Calculated properties

We ran HSE06 hybrid DFT on Al on Ti's site next to a vacancy of O in anatase TiO2 [I41/amd] (charge +2, spin 1/2, about C1 symmetry, nucleus: O with 3 Ti at 1.92 to 2.00 Å, 2.73 Å from the atom with the most spin) (remark: the defect's images may have set the spin's place) and found that its principal ¹⁷O hyperfine value (smallest in size) is -1.91 MHz, its principal ¹⁷O hyperfine value (middle in size) is -2.06 MHz, its principal ¹⁷O hyperfine value (largest in size) is -19.6 MHz and its core-polarization part of the isotropic ¹⁷O hyperfine coupling is 4.84 MHz. We ran HSE06 hybrid DFT on an Au_{Si} center in α-quartz SiO2 (charge +1, spin 1, about C1 symmetry, nucleus: O with 1 Si at 1.65 Å and 1 Au at 1.87 Å, 1.87 Å from the atom with the most spin, the higher in isotropic coupling's size of 2 such) and found that its principal ¹⁷O hyperfine value (smallest in size) is 16.2 MHz, its principal ¹⁷O hyperfine value (middle in size) is 18.3 MHz, its principal ¹⁷O hyperfine value (largest in size) is -72.2 MHz and its core-polarization part of the isotropic ¹⁷O hyperfine coupling is 25.7 MHz. We ran HSE06 hybrid DFT on the Al_{Ga}-V_{Zn} complex in ZnGaInO4 [P2/m] (Ga and Zn ordered in rows, charge -1, spin 1/2, about C1 symmetry, nucleus: O with 3 In at 2.09 to 2.10 Å, 3.07 Å from the atom with the most spin) (remark: this charge is never the stable one) and found that its principal ¹⁷O hyperfine value (smallest in size) is -2.56 MHz, its principal ¹⁷O hyperfine value (middle in size) is -2.77 MHz, its principal ¹⁷O hyperfine value (largest in size) is -20.4 MHz and its core-polarization part of the isotropic ¹⁷O hyperfine coupling is 4.83 MHz. We ran HSE06 hybrid DFT on a C_{O} center in polar orthorhombic HfO2 [Pca2_1] (charge -1, spin 1/2, on the O site with 4 Hf at a mean 2.18 Å, about C1 symmetry, nucleus: O with 4 Hf at 2.12 to 2.26 Å, 2.53 Å from the atom with the most spin) (remark: the electron may be partly the host's own) and found that its principal ¹⁷O hyperfine value (smallest in size) is -23.0 MHz, its principal ¹⁷O hyperfine value (middle in size) is -23.4 MHz, its principal ¹⁷O hyperfine value (largest in size) is -54.1 MHz and its core-polarization part of the isotropic ¹⁷O hyperfine coupling is 8.11 MHz.